Calculated properties

formula; space group; theory; remark; energy of mixing from Fe4CoPd2Ni and Mn4CoPd2Ni in the I4/mmm structure [meV/atom]
monoclinic NiPd2CoFeMn3; C2/m, monoclinic; MACE-MPA-0 (machine-learned potential); doubtful: the cell and its end members may not have kept one structure; 30.62